formula & system & method & principal ¹⁴N hyperfine value (smallest in size) [MHz] & principal ¹⁴N hyperfine value (middle in size) [MHz] & principal ¹⁴N hyperfine value (largest in size) [MHz] & core-polarization part of the isotropic ¹⁴N hyperfine coupling [MHz] \\
\hline
wurtzite aluminum nitride & nearest-neighbor Va_N–Ga_Al pair, charge 0, spin 1/2, about C1 symmetry, nucleus: N with 4 Al at 1.87 to 1.89 Å, 4.44 Å from the atom with the most spin & hybrid DFT (HSE06) & 15.6 & 15.7 & 21.2 & -1.44 \\